{"compound": "NbWS4", "space_group": "Pm, No. 6", "method": "GFN1-xTB (tight binding)", "D(E) averaged from about 0.4 eV below to about 0.4 eV above E_F [states/eV per atom]": 0.564}
{"compound": "Nb2PdS6", "system": "two-dimensional crystal", "method": "DFT (PBEsol)", "D(E) averaged from about 0.4 eV below to about 0.4 eV above E_F [states/eV per atom]": 0.172}
{"compound": "hcp Ti", "system": "Hf(Ti) defect, doped with 2.78% hafnium", "method": "DFT (PBE)", "D(E) averaged from about 0.4 eV below to about 0.4 eV above E_F [states/eV per atom]": 1.185}
{"compound": "CSi3", "space_group": "P3m1, No. 156", "system": "P(C) defect (site 1 of 2), 1 out of 8", "method": "GFN1-xTB (tight binding)", "D(E) averaged from about 0.4 eV below to about 0.4 eV above E_F [states/eV per atom]": 0.142}
{"compound": "PtNi3Si4", "space_group": "Pm, No. 6", "method": "DFT (PBE)", "D(E) averaged from about 0.4 eV below to about 0.4 eV above E_F [states/eV per atom]": 0.273}
{"compound": "Zr8CN7", "space_group": "P-1, No. 2", "system": "C(i)^× defect, 32 atoms per supercell", "method": "DFT (r2SCAN)", "D(E) averaged from about 0.4 eV below to about 0.4 eV above E_F [states/eV per atom]": 0.293}
{"compound": "Ga3AlN3As", "space_group": "P3m1, No. 156", "system": "V(Ga)^× defect (next to 4 N), 32 atoms per supercell", "method": "DFT (PBEsol)", "D(E) averaged from about 0.4 eV below to about 0.4 eV above E_F [states/eV per atom]": 0.097}
{"compound": "MnZnTe2", "space_group": "Pnnm, No. 58", "system": "(001) facet, 6.3 Å slab", "method": "DFT-LDA", "D(E) averaged from about 0.4 eV below to about 0.4 eV above E_F [states/eV per atom]": 0.597, "spin polarization ratio near the Fermi energy [%]": -27.01, "max. atomic spin moment m_s [μB]": 3.474}